compound	case	functional	remark	result
α-cristobalite SiO₂(101) with single silanols (one OH per surface Si) at 4.9 per nm²	reaction O-HfCl3* + HCOOH → O-HfCl2(O2CH)* + HCl (co-reactant's ligand exchange; following O-H* + HfCl4 → O-HfCl3* + HCl; the grafted Hf is bonded to one O and one OH of the surface), slab model with a 1.63 nm² lateral cell	r²SCAN+rVV10	-	zero-point energy correction to the adsorption energy before reaction 0.05 eV; zero-point vibrational energy (ZPVE) correction to the reaction energy between separated reactants and separated products -0.12 eV
(2×1)-reconstructed Si(100) carrying one H on every dimer atom	etch step (*Ge)2(*SiH)SiH + H2O2(g) → (*Ge)2SiH(OH) + *SiH(OH) (H2O2 breaking the Si-Si dimer bond; Ge in place of two of the site's Si neighbours), periodic surface cell, 1.18 nm² in area	r²SCAN+rVV10	-	zero-point correction to the adsorption energy before reaction 0.03 eV
bare monoclinic ZrO2(-111)	etch step SF6(g) → F (on 1 Zr) + F (on 2 Zr) + SF4 (on 1 Zr), where the SF4 is held only through its F, with no bond from its S to the surface (SF6 breaking its S-F bond), 1.33 nm² cell	r²SCAN+rVV10	-	zero-point correction to the adsorption energy before reaction 0.01 eV
amorphous InGaZnO₄ surface bearing 6.9 OH groups per nm²	reaction O-H* + Ta(NtBu)(NEt2)3 → O-Ta(NtBu)(NEt2)2* + HNEt2 (first ligand exchange), slab model with a 1.16 nm² lateral cell	r²SCAN+rVV10	one patch of a glass that a learned potential made	zero-point energy correction to the adsorption energy before reaction 0.00 eV; zero-point vibrational energy (ZPVE) correction to the reaction energy between separated reactants and separated products 0.04 eV